Task: estimate the r2SCAN-D4//ωB97X-D3(BJ) result for the product complex for the gas-phase ligand-exchange reaction RhHCl$_{2}$ + BH$_{3}$ → RhH$_{2}$Cl + BH$_{2}$Cl (spin multiplicity 3) (remark: not checked against measurements).
Answer: H − H(separated reactants) at 298 K -141.4 kJ/mol

Task: estimate the r2SCAN+rVV10 result for the etch step (*O)2Si(OH)2 + H2O(g) → (*O)Si(OH)3 + *OH (H2O breaking the Si-O back bond; once the site has reacted with 1 H2O) on non-crystalline SiO$_{2}$ with free OH at an areal density of 1.4 nm⁻² (reaction site: Si, initial bonds to O: 1.61, 1.63, 1.63 and 1.64 Å, bond broken: 1.61 Å, cell area: 1.45 nm²) (remark: this method missed its lab check on barriers; one patch of a glass that a learned potential made; one site of one small amorphous model; the surface is metastable, as it has a lower form).
Answer: activation barrier relative to the adsorbed reactants 1.58 eV, E$_{TS}$ (relative to separated reactants) 0.85 eV and reverse barrier height 1.29 eV

Q: What does LC-ωPBE-D3(BJ)/SMD//B3LYP-D4 give for the aqueous oxidation of the Si-P bond of Si(OH)3-PH2 (a cluster model of phosphorus-doped silicon) by H2O2 (stepwise oxidation mechanism, 3 additional explicit waters, etchant concentration 1 mol/L) (remark: this method missed its lab check)?
A: The ΔG$_{RC}$ relative to isolated reactants (T = 25 °C) is 22.5 kJ/mol, the Gibbs free energy of the intermediate (adduct) relative to the separated reactants at 25 °C is 86.6 kJ/mol, the ΔG of the second saddle point relative to separated reactants, P-O bond formation, Si-P and O-O bond rupture, 2 H transfers, 25 °C is 131.0 kJ/mol and the relative Gibbs energy of the post-reaction complex (25 °C, separated reactants as zero) is -414.8 kJ/mol.

Q: What does RPBE//rev-vdW-DF2 give for the dissociation of adsorbed Si$_{2}$H$_{6}$ into adsorbed SiH$_{3}$SiH$_{2}$ and H on Ni/Si-terminated NiSi(111) with 6.9 preadsorbed Cl atoms per nm² (1.16 nm² of surface per periodic cell) (remark: not checked against measurements; the layer rearranges into a higher form than its reference, and a lower one may exist)?
A: The reaction energy E$_{rxn}$, non-interacting separate adsorbates is -0.11 eV.

Task: estimate the rev-vdW-DF2//r2SCAN+rVV10 result for the ligand transfer Cl* + Hacac → acac* + HCl, which hands acac to a top Pd atom (originally bonded to 4 Cl) on (110) surface of α-PdCl$_{2}$ (simulation cell with a 1.55 nm² cross-section parallel to the surface) (remark: not checked against measurements; the product has a lower form).
Answer: reaction energy from the separated reactants to the separated products 1.91 eV and product desorption energy 0.21 eV

Q: What does DD-r2SCAN give for a substitutional Pt atom ($\mathrm{Pt_{C}}$) in C in Fd$\bar{3}$m, No. 227 (total magnetization (μB): 0 for q = 0, 1 for q = -1, metastable minimum for q = -1) (remark: the spin is unsure)?
A: The configuration coordinate displacement ΔQ for the 0/-1 transition is 0.92 amu^½ Å and the largest shift in atomic position between the relaxed 0 and -1 charge states is 0.08 Å.

Q: What does LC-ωPBE-D3(BJ)/SMD//B3LYP-D4 give for aqueous H$_{2}$SO$_{5}$ oxidation of the Si-C bond in a Si(OSiH$_{3}$)(OH)$_{2}$-CH$_{3}$ cluster representing low-k SiCOH (3 extra explicit H2O, preassociated etchant at 1 mol/L, multistep oxidation) (remark: this method missed its lab check)?
A: The ΔG$_{RC}$ relative to isolated reactants (T = 25 °C) is 9.9 kJ/mol, the activation free energy ΔG‡ from the isolated reactants to TS1 at 25 °C (H transfer with formation of the Si-O bond) is 73.8 kJ/mol, the Gibbs free energy of the intermediate (adduct) relative to the separated reactants at 25 °C is 73.8 kJ/mol, the Gibbs energy of the second transition state relative to the separated reactants (C-O forms, Si-C breaks, O-O breaks and 2 H transfers, 25 °C) is 174.2 kJ/mol and the relative Gibbs energy of the post-reaction complex (25 °C, separated reactants as zero) is -336.3 kJ/mol.

Task: estimate the r2SCAN+rVV10 result for the band of the Mo-O stretch of O bonded to Mo (one mode per cell) at the reacting site after the step MoO2Cl2 → MoO2Cl* + Cl* on bare wurtzite ZnO(10$\bar{1}$0) (cell covering 1.3 square nanometres) (remark: the product may have lower forms).
Answer: average interatomic distance in the bonds that stretch 1.665 Å and bond-parallel Cartesian force constant k$_{∥}$ between the two bonded atoms 53.0 eV/Å²

Q: What does ωB97M-V/SMD//B3LYP-D4 give for INT2 for Hf–O cleavage by H$_{3}$PO$_{4}$ in the HfO$_{2}$ cluster model Hf(OH)F$_{2}$-OHf(OH)$_{3}$ in aqueous solution (3 further explicit waters, etchant at 1 mol/L, a path on which the metal first binds the new group; at this point: with the bond whole and a new group other than water on the metal)?
A: The Hf-O WBO (bond to leaving group) is 0.30, the charge of the central Hf in Knizia's intrinsic atomic orbital scheme is 1.90 e and the intrinsic atomic orbital (IAO) charge of the departing oxygen is -0.69 e.

Task: estimate the HSE06-D3(BJ)//r2SCAN+rVV10 result for the reaction Pb* + 2 F* + pyridine(g) → Pb vacancy + PbF2(py)(g) (py = pyridine) at a top Pb atom (originally bonded to 7 F) on β-PbF$_{2}$ (111) surface (simulation cell with a 1.35 nm² cross-section parallel to the surface) (remark: not checked against measurements; the vacancy's form may be peculiar to r2SCAN+rVV10).
Answer: energy change of the overall reaction per etched atom 2.27 eV

Q: What does DFT-PBEsol give for antisite mixing between the sublattices of Al$_{3}$Pt$_{2}$ in P$\bar{3}$m1, No. 164 (long-range order parameter S = 0.00, with 1 fully ordered and 0 fully disordered) (remark: the lattice partly rebuilt itself on relaxing; a cell changed shape, which a film might not allow; not fully relaxed)?
A: The root mean square deviation (RMSD) of atomic positions from the lattice sites is 1.14 Å and the largest principal strain against the perfect crystal at equal volume, in any cell, uncertain by up to 2 points is 4.0 %.

Task: estimate the DD-r2SCAN result for Au on Zr's site in monoclinic ZrO2 in P21/c (net spin 1 μB at charge -2 and 0 μB at charge -3, in a metastable form at charge -2) (remark: it has rearranged away from the named sites; other motions may carry the capture; one vibration describes it poorly; such barriers missed their lab check, and real ones can be far lower).
Answer: Marcus barrier for electron capture in charge state -2 0.13 eV